DFT results

TiVO4 (space group Cmmm), (100) surface, 6.4 Å film
functional: PBE
work function: 5.43 eV

1T-TiSe₂, free-standing 2D crystal, number of layers: 1
functional: r²SCAN+D3(BJ)-ATM
work function: 5.43 eV